Calculated properties

When silicon-tellurium-sulfur glass (17 at.% Si, 50 at.% Te and 33 at.% S) is calculated with r2SCAN with HSE06's shift (remark: a learned potential made the glass; this method failed a lab check: Tauc gap, between like materials), the calculated optical band gap (Tauc) is 0.744 eV.
We ran r2SCAN with HSE06's shift on amorphous Si17Te56Se27 (remark: a learned potential made the glass; this method failed a lab check: Tauc gap, between like materials) and found that its calculated optical band gap (Tauc) is 0.885 eV.
When Si22.1B8.2Al5.3O64.4 glass is calculated with r2SCAN with HSE06's shift (remark: a learned potential made the glass), the calculated optical band gap (Tauc) is 7.54 eV and the index of refraction (n) for 633 nm light is 1.484.
We ran r2SCAN with HSE06's shift on Hf25.7Sc15.1O29.6N29.6 glass (remark: a learned potential made the glass) and found that its calculated optical band gap (Tauc) is 3.15 eV and its index of refraction (n) for 633 nm light is 2.471.
We ran r2SCAN with HSE06's shift on amorphous Si51K28B16Li5 oxide (remark: a learned potential made the glass) and found that its calculated optical band gap (Tauc) is 6.19 eV and its index of refraction (n) for 633 nm light is 1.460.
When Ta18.6Bi10.9Si2.6O67.9 glass is calculated with r2SCAN with HSE06's shift (remark: a learned potential made the glass), the calculated optical band gap (Tauc) is 4.27 eV and the index of refraction (n) for 633 nm light is 2.192.
We ran r2SCAN with HSE06's shift on Ti17.2Hf10.3La6.9O65.5 glass (remark: a learned potential made the glass) and found that its calculated optical band gap (Tauc) is 4.22 eV and its index of refraction (n) for 633 nm light is 2.216.
When Bi27.2Pb16O56.8 glass is calculated with r2SCAN with HSE06's shift (remark: a learned potential made the glass), the calculated optical band gap (Tauc) is 2.92 eV and the index of refraction (n) for 633 nm light is 2.410.
When antimony-tellurium-sulfur glass (40 at.% Sb, 28 at.% Te and 32 at.% S) is calculated with r2SCAN with HSE06's shift (remark: a learned potential made the glass; this method failed a lab check: Tauc gap, between like materials), the calculated optical band gap (Tauc) is 0.978 eV.
When amorphous Al70Mg14B8Si8 oxide is calculated with r2SCAN with HSE06's shift (remark: a learned potential made the glass), the calculated optical band gap (Tauc) is 5.55 eV and the index of refraction (n) for 633 nm light is 1.643.
When Ge2SiSb4S3 glass is calculated with r2SCAN with HSE06's shift (remark: a learned potential made the glass; this method failed a lab check: Tauc gap, between like materials), the calculated optical band gap (Tauc) is 0.548 eV.
When Si24.6B10.5O64.9 glass is calculated with r2SCAN with HSE06's shift (remark: a learned potential made the glass), the calculated optical band gap (Tauc) is 8.36 eV and the index of refraction (n) for 633 nm light is 1.463.
We ran r2SCAN with HSE06's shift on amorphous Sb38Te62 (remark: a learned potential made the glass; this method failed a lab check: Tauc gap, between like materials) and found that its calculated optical band gap (Tauc) is 0.630 eV.
We ran r2SCAN with HSE06's shift on Si22.4B13.1O64.5 glass (remark: a learned potential made the glass) and found that its calculated optical band gap (Tauc) is 8.31 eV and its index of refraction (n) for 633 nm light is 1.460.
When B18.9Si13.6Al3Ca2.3O62.3 glass is calculated with r2SCAN with HSE06's shift (remark: a learned potential made the glass), the calculated optical band gap (Tauc) is 7.54 eV and the index of refraction (n) for 633 nm light is 1.481.
We ran r2SCAN with HSE06's shift on Zn28W8Ge4O60 glass (remark: a learned potential made the glass) and found that its calculated optical band gap (Tauc) is 3.64 eV and its index of refraction (n) for 633 nm light is 1.966.